ordered LiTa0.125Nb0.875O3 (R3)
functional: hybrid DFT (HSE06)
calculated band gap including spin-orbit coupling: 5.10 eV
density ρ: 5.01 g/cm^3
E_hull (compound itself excluded from the hull): 1 meV/atom

BaGa2GeS6 (P1)
functional: r2SCANh
ε(0): 13